* triclinic ordered Si2.25Ge0.75N4 (P1), -1% biaxial strain in the (100) plane: PBE static dielectric constant 8.6
* GaSe, sheet, +1.5% uniaxial strain in its plane, at right angles to a shortest lattice vector: PBE lowest optical phonon at the zone centre (negative if imaginary) 53.85 cm⁻¹
* orthorhombic ordered Cd0.5Zn0.5As2 (F222): PET-OMat-S (machine-learned potential) shear modulus (Hill average) 19.89 GPa, Young's modulus (Hill average) 50.63 GPa, Poisson's ratio (Hill average) 0.273, longitudinal speed of sound in a polycrystal 3.431 km/s, transverse speed of sound in a polycrystal 1.919 km/s, elastic Debye temperature 219.1 K
* InGa3AlAs5 (Imm2): SevenNet-0 (machine-learned potential) lowest optical phonon at the zone centre (negative if imaginary) 46.35 cm⁻¹